Simulation summary

- α-Al2O3, Y–Ge complex (Y_Al–Ge_Al), charge 0, spin 1/2, about C3 symmetry, nucleus: O with 2 Al at 1.83 to 1.85 Å, 1 Ge at 2.12 Å and 1 Y at 2.27 Å, 2.12 Å from the atom with the most spin, mean of 3 alike: r2SCAN on HSE06 geometries (remark: this charge is never the stable one) C_Q(¹⁷O) 3.17 MHz, net unpaired spin inside the atomic Voronoi polyhedron 0.069 electrons